First-principles data

Within r2SCAN on HSE06 geometries, the lithium–tin complex (Li_Zn–Sn_Ga) in InGaZnO4 (space group P2/m, No. 10) (Ga and Zn ordered in rows, charge +1, spin 1/2, about C1 symmetry) is found to have a total gallium spin population of -0.02 electrons, a total indium spin population of -0.01 electrons, a total lithium spin population of 0.00 electrons, a total oxygen spin population of 0.99 electrons, a total tin spin population of 0.00 electrons and a total zinc spin population of 0.04 electrons.
Within r2SCAN on HSE06 geometries, P on N's site next to interstitial N in wurtzite GaN (space group P63mc) (charge 0, spin 1/2, about Cs symmetry) is found to have a total gallium spin population of 0.07 electrons, a total nitrogen spin population of 0.35 electrons and a total phosphorus spin population of 0.59 electrons.
Within DD-PBE0 on HSE06 geometries, the gallium–tantalum complex (Ga_Hf–Ta_Hf) in HfZrO4 (space group Pc, No. 7) (polar orthorhombic phase, Hf and Zr in alternate (001) planes, charge +1, spin 1/2, about C1 symmetry) (remark: a lower, rearranged state exists) is found to have a total gallium spin population of -0.01 electrons, a total hafnium spin population of -0.01 electrons, a total oxygen spin population of 1.03 electrons, a total tantalum spin population of 0.00 electrons and a total zirconium spin population of -0.01 electrons.
The lithium–nitrogen complex (Li_Ga–N_O) in monoclinic Ga2O3 (charge 0, spin 1/2, on the O site with 3 Ga at a mean 1.91 Å and the Ga site with 6 O at a mean 2.00 Å, about C1 symmetry) was studied in DD-PBE0 on HSE06 geometries, where its total gallium spin population equals 0.00 electrons, its total lithium spin population equals 0.00 electrons, its total nitrogen spin population equals 0.72 electrons and its total oxygen spin population equals 0.27 electrons.
The oxygen–vacancy complex (O_P–V_Ga) in zinc-blende GaP (charge 0, spin 1, about C3v symmetry) was studied in PBEsol on HSE06 geometries, where its total gallium spin population equals 0.24 electrons, its total oxygen spin population equals 0.00 electrons and its total phosphorus spin population equals 1.76 electrons.